formula  symmetry  system  lab value  theory  remark  result
Co3OsGa  Cm  -  -  MACE-MPA-0 (machine-learned potential)  -  ΔHf 0.0 eV per atom
tetragonal Hf2SiGeO8  I-4m2  -  -  HSE06 hybrid DFT  -  D_calc 7.320 g/cm³; mean nearest-neighbour distance 1.750 Å; unit-cell parameter a 6.607 Å; c 6.086 Å; mean Si–neighbor distance (4 nearest neighbors) 1.629 Å; mean Ge–neighbor distance (4 nearest neighbors) 1.728 Å
chalcopyrite CuBSe2  I-42d  Al substituting for Cu, 1 in 10  -  r2SCAN+D3(BJ)  -  net spin magnetization integrated over the cell 1.926 Bohr magnetons; highest spin moment of any atom 0.302 Bohr magnetons
tetragonal Ca2LaAlN  P4/mmm  neutral Ca vacancy, 30-atom cell, μi = μi(pure element)  -  TM  doubtful: it includes the strain energy of another functional's geometry  energy of formation 2.5 eV
cubic VW3(110) surface  Fm-3m  thickness t = 4.4 Å  -  mBEEF  -  workfunction 4.7 eV
tetragonal In2Sn2BiSb  P-4m2  -  -  r2SCAN meta-GGA  -  D_calc 6.697 g/cm³; mean nearest-neighbour distance 3.164 Å; mean Bi–neighbor distance (4 nearest neighbors) 3.227 Å; mean Sb–neighbor distance (4 nearest neighbors) 3.132 Å
Ta2W2Mo  R-3m  (0001) surface, 13.7 Å film  -  DFT (PBEsol)  -  DOS within ~0.2 eV of EF 0.798 states/eV per atom
CuAl4  R-3m  (10-11) surface, 4.9 Å film  -  r2SCAN meta-GGA  -  surface formation energy 1.0 J/m^2
Ni3Pt  P63/mmc  -  Ni0.75Pt0.25 (alloy): saturation moment per atom = 0.44 μB  BEEF-vdW  -  total magnetic moment per atom 0.6 μB/atom
marcasite-type PtBi2(010) surface  -  thickness t = 10.2 Å  -  HISS+SOC  -  DOS within ~0.2 eV of EF 0.388 states/eV per atom
monoclinic MnBeTe2  Cm  -  -  r2SCAN meta-GGA  not the ground state  ΔHf -0.5 eV per atom
Rb2TeO2F4  C2/m  (110) surface, 5.2 Å film  -  HSE06 hybrid DFT  -  CBM depth below vacuum 1.4 eV
1T-VSe2  -  substitutional Bi on the Se site, site fraction 1/18  -  r2SCAN+D3(BJ)  doubtful: the cells may differ in a second way, such as a distortion that only some of them made, so their differences needn't come from the stated change  c 6.111 Å; change in cell volume per atom 2.556 %
hexagonal TiCu2Al  P63/mmc  -  -  PET-OMAD-S (machine-learned potential)  -  GH 68.86 GPa; E_Hill 175.7 GPa; second-order elastic constant C11 228.2 GPa; second-order elastic constant C12 100.6 GPa; second-order elastic constant C13 67.92 GPa; second-order elastic constant C33 248.2 GPa
rhombohedral Hf3NbMo2N6  R3  -  -  TPSS  -  DOS within ~0.4 eV of EF 0.279 states/eV per atom
BaNi2Ga2  I4/mmm  neutral B interstitial, 25-atom cell, from the pure elements  -  DFT (PBEsol)  -  energy of formation 0.1 eV